LDA gives Pb3Sn3SeS5 in Cm a mixing energy relative to PbSnSe2 and PbSnS2 in the R3m structure of 1.037 meV/atom.
LDA gives Pb3Sn3Se4S2 in P1 a mixing energy relative to PbSnSe2 and PbSnS2 in the R3m structure of 6.635 meV/atom.